Within MACE-MPA-0 (machine-learned potential), CaGa2Al2 [Imm2] is found to have a G_Hill of 20.10 GPa and a modulus of elasticity (Hill average) of 52.90 GPa.